Simulation summary

thermal ALD of TiSi2 on Si-terminated C54-TiSi2(111) from Ti(CH3)2Cp2, then SiH3Cl, doses: 10 Pa for 2 s then 100 Pa for 10 s, with 5 s purges by a mean-field microkinetic model on RPBE//rev-vdW-DF2 (worse than guessing on published processes) (remark: this model missed its lab check; the model has no sink for the precursor's carbon, so any that stays limits growth; saturation is unsure, as dense layers rebuild the surface; no growth of TiSi2; that may be false, as this functional puts deposition too far uphill) -> net Si growth per cycle at 400 °C 0.00 atoms/nm², net Ti growth per cycle at 400 °C 0.00 atoms/nm²